compound  space group  method  ΔHf [eV per atom]
intermetallic Sc4RhIn3  P4/mmm, no. 123  r2SCAN  -0.67
La2MgAu4Ge3 (lanthanum magnesium gold germanide)  P-4m2, no. 115  r2SCAN  -0.71
Ca2NiSn2  Pmmn  r2SCAN  -0.60
TiNi12Si3 (titanium nickel silicide)  P4/mmm, no. 123  r2SCAN  -0.44
AgMn2Br6  P-31m  r2SCAN+U+rVV10  -0.91
Na2CeTiS4  P2/m  r2SCAN  -1.77
RbCu4Cl7 (rubidium copper chloride)  Pmn2_1, no. 31  r2SCAN+U+rVV10  -0.99
weberite-type Na2MgFeF7  -  r2SCAN+U  -3.13
K2NaTlO3  P21/c  r2SCAN  -1.27
intermetallic MgZn13  Fm-3c, no. 226  r2SCAN  -0.01
intermetallic La5Cu2Au5  C2/m, no. 12  r2SCAN  -0.71
vanadium metal (V)  P6_3/mmc, no. 194  r2SCAN  0.10
ordered CsMg0.5Zn0.5As  Ibam, no. 72  r2SCAN+rVV10  -0.70
Rb2TcI4Br2  I4/mmm, no. 139  r2SCAN+rVV10  -1.05
Zr2TiTe4 (zirconium titanium telluride)  C2/m, no. 12  r2SCAN+rVV10  -1.02
C15H9BrClN2O3Re  P-1, no. 2  r2SCAN+rVV10  -0.22
GaSnCl3  R-3  r2SCAN+rVV10  -1.01
InSiP3  Pnma  r2SCAN  -0.23
ordered Sr2NBr0.5Cl0.5  R-3m, no. 166  r2SCAN  -1.60
intermetallic BaPdGa4  Pmma, no. 51  r2SCAN  -0.49
PdC10N2H8I2Cl2  P-1, no. 2  r2SCAN+rVV10  -0.06
ZnCrAs2O7  P2_1/c, no. 14  r2SCAN+U  -1.60
SrCa2Pd  Pnma  r2SCAN  -0.39
CuInZrS3 (copper indium zirconium sulfide)  P2_1/m, no. 11  r2SCAN  -1.09
AuSb2P  Pmm2  r2SCAN  0.02
La5Ir19P12  P-62m  r2SCAN  -0.85
CsYMgSe3 (cesium yttrium magnesium selenide)  P2_1/m, no. 11  r2SCAN+rVV10  -1.82
intermetallic YCu4Ga  F-43m, no. 216  r2SCAN  -0.28
intermetallic CrMnIr4Ga2  P4/mmm, no. 123  r2SCAN  -0.44
Pb3TeO6  R-3, no. 148  r2SCAN  -1.21
intermetallic MgZrAu2Ga2  P-6m2, no. 187  r2SCAN  -0.57
RbNa3WO5 (rubidium sodium tungsten oxide)  C2/m, no. 12  r2SCAN  -2.16